Within GLLB-SC, antifluorite Li2Te (uniaxial [111] strain of +2.4%) is found to have a computed energy band gap of 4.24 eV.